Simulation summary

With RPBE on rescaled PBEsol geometries, we obtain for the step along [1-11] on the (110) surface of Nb in Im-3m (unreconstructed, one layer high, from the vicinal (6 5 -1) surface with terraces 14.8 Å wide) (remark: the same calculation in r2SCAN+rVV10 missed its lab check) a step formation energy per period of 378 meV and a step formation energy per length of 130.8 meV/Å.
Calculations on an In atom (neighbours O at 2.03, 2.08, 2.13, 2.19 and 2.29 Å; nearest metal In at 3.03 Å; 4.98 Å from the defect) at an O vacancy holding one H (charge 0; as H on metal; the missing O was bonded to 3 In and 1 Zn; nearest metals Zn at 2.1 Å, In at 2.1 Å, In at 2.2 Å, In at 2.4 Å and In at 3.4 Å) in amorphous ternary oxide containing indium and zinc in a mole ratio of 5 to 1 with LAK on r²SCAN geometries (remark: not checked against measurements; a learned potential made the glass; it may ionize in a larger cell; the isotropic part lacks core polarization; this form is never the stable one in HSE06) yield an isotropic ¹¹⁵In hyperfine coupling of 5.7 MHz, a principal ¹¹⁵In hyperfine value (smallest in size) of 1.7 MHz, a principal ¹¹⁵In hyperfine value (middle in size) of 2.1 MHz and a principal ¹¹⁵In hyperfine value (largest in size) of 13.2 MHz.
Calculations on a Si dangling bond (backed by three Si) near the interface of SiO2 on Si0.75Ge0.25(001) strained to Si (0.8 Å into the Si0.75Ge0.25 from interface 2, total charge 0, reaction: Si-H + HF → Si-F + H2) with DFT (r2SCAN) (remark: one path at one site in one model; not checked against measurements) yield an energy of the initial state relative to the neutral passivated site alone and HF in the gas of -0.04 eV, an energy of the transition state relative to the neutral passivated site alone and HF in the gas of 1.38 eV, an energy of the final state relative to the neutral passivated site alone and HF in the gas of -0.39 eV and a reaction energy from separated reactants to separated products of -0.94 eV.
Calculations on a Cl atom (in Cl2HSi; bonded to Si; one of 2 alike) of the adsorbed product of the step O-H* + SiHCl3 → O-SiHCl2* + HCl on α-cristobalite SiO2(101) surface with 4.9 single silanol groups per nm² (adsorbate coverage of 0.61 per nm²) with PBEsol ΔSCF on r²SCAN+rVV10 geometries (remark: its lab check passed, but had no case like this; the product may have lower forms) yield a core-level Cl 2p3/2 binding energy (from the vacuum level of the adsorbate-free surface, calibrated to one measured line) of 206.42 eV.